Simulation summary

In experiments on unstrained LiBr (NaCl structure, Fm-3m), the band gap is 7.6 eV. At the B3LYP level, LiBr (I4/mmm) (under +2% of biaxial strain in the (001) plane) shows a calculated largest energy gap near the Fermi level of 6.453 eV and a calculated E_LUMO − E_HOMO of 6.453 eV.